Computed values

* anatase (TiO2), copper at the titanium position (Cu(Ti)), charge 0, spin 3/2, about C2v symmetry, nucleus: O with 2 Ti at 1.88 to 1.96 Å and 1 Cu at 1.96 Å, 1.96 Å from the atom with the most spin, mean of 2 alike: HSE06 hybrid DFT (remark: a lower, rearranged state exists) net p spin on the atom (in its PAW sphere) 0.114 electrons
* C adatom on Al/Sc-terminated Al3Sc(111) at an initial N coverage of 14.6 nm⁻², 1.16 nm² cell: r²SCAN+rVV10//rev-vdW-DF2 (remark: the same calculation in rev-vdW-DF2 missed its lab check on clean surfaces; the surface itself rearranges; the layer rearranges into a higher form than its reference, and a lower one may exist; the layer has a lower arrangement that the search missed; may include a further rebuilding of the surface) formation energy (against CH4(g) and H2(g)) 0.87 eV
* monolayer H-terminated Si(110) (one H per top Si atom) after adsorbing 3.2 HF molecules per nm², 1.25 nm² cell: r²SCAN+rVV10 (remark: a rebuilt layer, which a real surface needn't reach) mean Bader charge (added H bonded to 1 Si) -0.67 e, mean H-Si bond length (added H bonded to 1 Si) 1.482 Å
* 4H-SiC(0001), with one H on each top Si atom, reaction Si-H* + MoOCl4 → Si-MoOCl3* + HCl, 0.98 nm² cell, gas at 10 Pa: transition-state theory on HSE06-D3(BJ)//r²SCAN+rVV10 (remark: r2SCAN+rVV10 missed its lab check on sticking probabilities; a lower path may exist; a spin crossing wasn't calculated; a structure isn't fully relaxed; an electron probably moves on adsorption; its electronic state is in doubt; on the hexagonally stacked one of this polytype's two terraces; the product isn't quite the equation's; with estimated vibrations) log10 of the net rate per site in s⁻¹, ignoring competing reactions (150 °C) -24.8, log10 of the net rate per site in s⁻¹, ignoring competing reactions (250 °C) -20.2, log10 of the net rate per site in s⁻¹, ignoring competing reactions (350 °C) -17.1, log10 of the net rate per site in s⁻¹, ignoring competing reactions (450 °C) -14.9
* amorphous InGaO_x (In/Ga = 1/1), O atom (bonded to 1 In and 2 Ga; 3.96 Å from the defect) at interstitial H (charge +1; as a hydroxyl; nearest metals Ga at 2.4 Å, In at 2.6 Å, Ga at 2.9 Å, In at 3.0 Å and In at 3.2 Å): r2SCAN meta-GGA (remark: not checked against measurements; a learned potential made the glass; without the cell's charged background, about 0.2 eV higher per unit of positive charge; with the core hole its sign may differ) initial-state O 1s binding-energy shift (relative to its element's mean in the defect-free film) 0.04 eV, initial-state O 1s binding-energy shift (relative to the same atom without the defect) 0.15 eV
* CH2C(CH)CH2 on tetragonal MoSi2(112) with Si termination: rev-vdW-DF2 net Bader charge on the adsorbate -1.79 e, work function change on adsorption (one adsorbate per 1.24 nm²) -0.29 eV, highest harmonic wavenumber of the adsorbate 3061 cm-1
* the gas-phase dissociative electron attachment e⁻ + SiF(OMe) → Si(OMe)⁻ + F: r²SCAN-D4//ωB97X-D3(BJ) (remark: not checked against measurements) thermochemical threshold energy at 0 K 5.78 eV
* model SiOCH: methylated a-SiO2, 2.8 Si-CH3 nm⁻², 1.4 OH nm⁻², reaction O-H* + Ru(tmm)(CO)3 → O-Ru(CO)3(tmm·H)* (Ru(tmm)(CO)3 = tricarbonyl(trimethylenemethane)ruthenium) at a full inhibitor layer of benzoic acid (bound by PhCOOH + OH* → C7H5O2* + H2O; 0.7 per nm²), 1.45 nm² cell, gas at 10 Pa: transition-state theory on optB88-vdW//r²SCAN+rVV10 (remark: not checked against measurements; one patch of a glass that a learned potential made; the slab may have a lower form; with estimated vibrations) log10 of the rate constant of the reaction from the adsorbed state in s⁻¹ (250 °C) -4.1
* the gas-phase ion-pair formation e⁻ + GeH3(NHtBu) → GeH2(NHtBu)⁺ + H⁻ + e⁻: PBE0-D3(BJ)//ωB97X-D3(BJ) (remark: not checked against measurements) thermochemical threshold energy at 0 K 9.06 eV
* Rh(CO) on O/Rh(111) at an O precoverage of 7.9 atoms/nm², 1.01 nm² cell: rev-vdW-DF2 (remark: the layer rearranges into a higher form than its reference, and a lower one may exist; the search may have missed a lower arrangement of the layer) shortest bond from adsorbate Rh to surface Rh 2.51 Å, Rh-C bond length within the adsorbate 1.87 Å, C-O bond length within the adsorbate 1.15 Å
* amorphous phase of In-Ga-Zn-O with 1:2:1 cation stoichiometry, Ga atom (bonded to 4 O; 3.67 Å from the defect) at an O vacancy (charge 0; the missing O was bonded to 2 Ga and 1 Zn; nearest metals Zn at 1.6 Å, Ga at 1.6 Å, Ga at 1.6 Å, Ga at 3.1 Å and Ga at 3.3 Å): LAK on r²SCAN geometries (remark: such values missed their lab check; a learned potential made the glass; the sign means little, as η is near 1) quadrupole coupling C_Q of ⁷¹Ga 21.6 MHz
* aqueous oxidation of the Si-Si bond of SiH(SiH3)2-SiH3 (a cluster model of silicon) by H2O2 with H3O⁺, 3 further explicit waters, etchant at 1 mol/L, its parts already together, one-step oxidation: PBE0-D3(BJ)/SMD//B3LYP-D4 (remark: this method missed its lab check) Gibbs energy of the reactant complex relative to the separated reactants (25 °C) 18.9 kJ/mol, Gibbs energy of the transition state relative to the separated reactants (2 Si-O bonds form, Si-Si breaks, O-O breaks and 2 H transfers, 25 °C) 125.0 kJ/mol, Gibbs energy of the product complex relative to the separated reactants (25 °C) -447.1 kJ/mol